First-principles data

crystal  space group  system  functional  remark  highest Γ-point phonon frequency [cm^-1]  measured
monoclinic ordered MgLaCuSi₁.₅Ge₀.₅  C2, #5  -  PET-MAD-S 1.6 (machine-learned potential)  without LO-TO splitting  387  -
tetragonal ordered Mg₀.₅Cd₀.₅O  I4̄2d, #122  -  r2SCAN  without LO-TO splitting  550  -
monoclinic BaCu₂SiTe₃Se  Cm, #8  -  r2SCAN  without LO-TO splitting  393  -
MnRu2Bi  Fm-3m  on the lattice of MnRu2Sb  HSE06  without LO-TO splitting  248  -
Ba2PtAu  Amm2  at 1.5 GPa  r2SCAN  without LO-TO splitting  112  -
hexagonal YTlSSe  P6̄m2, #187  -3.6% uniaxial strain along [0001]  HSE06  without LO-TO splitting  283  -
trigonal Ga₃NAs₂  P3m1, #156  -  PBEsol  without LO-TO splitting  566  -
orthorhombic ordered Ga₀.₇₅Al₀.₂₅P₀.₂₅As₀.₇₅  Pmm2, #25  +1.5% uniaxial strain along [010]  PBEsol  without LO-TO splitting  412  -
Mg2Pd2Al  Immm  +0.5% uniaxial strain along [001]  EAM (force field)  doubtful: it relaxed to a cell whose proportions differ from the given one's by over 8%; without LO-TO splitting  308  -
orthorhombic ordered Mg₀.₂₅Cd₀.₇₅Te  Pmm2, #25  +2.4% shear strain between [001] and [010]  PET-OMat-S (machine-learned potential)  without LO-TO splitting  242  -
rhombohedral Lu₂RuNi₃  R3̄m, #166  -1.2% biaxial strain in the (10-10) plane  HSE06  without LO-TO splitting  286  -
tetragonal Ag₅In  P4/mmm, #123  -  PBEsol  without LO-TO splitting  158  -
BiMoN3  Cmcm  -  r2SCAN  without LO-TO splitting  893  -
breithauptite (nickel antimonide)  P6₃/mmc, #194  -  PET-OMat-S (machine-learned potential)  without LO-TO splitting  256  -
tetragonal NaMgBN₂  I4̄m2, #119  -  PBEsol  without LO-TO splitting  1683  -
monoclinic IrSnSe₄  C2/m, #12  +1.6% biaxial strain in the (100) plane  rVV10  without LO-TO splitting  196  -
tetragonal Fe₂PtPd  P4/mmm, #123  -  HSE06  without LO-TO splitting  242  -
cubic PdIn  Pm3̄m, #221  +1.6% uniaxial strain along [110], other dimensions held  HSE06  without LO-TO splitting  139  -
zinc-blende AlP  F-43m  +3.6% uniaxial strain along [111], other dimensions held  r²SCAN+D3(BJ)-ATM  without LO-TO splitting  430  unstrained AlP (F-43m): zone-centre TO phonon 13.2 THz
trigonal MgHg₅Se₄Te₂  P3m1, #156  -  r2SCAN  without LO-TO splitting  245  -
tetragonal Ta₂Co  I4/mcm, #140  -  EAM (force field)  without LO-TO splitting  304  -
Cr3Si-type Nb₃Rh  -  +1.5% biaxial strain in the (001) plane  r2SCAN  without LO-TO splitting  299  -
zinc-blende cadmium selenide  F4̄3m, #216  -3% biaxial strain in the (110) plane  r2SCAN  without LO-TO splitting  172  unstrained CdSe (zincblende, F-43m): zone-centre TO phonon 169 cm⁻¹ (300 K)
Ir2Mg3  P-3m1  -  PET-OMat-S (machine-learned potential)  without LO-TO splitting  331  -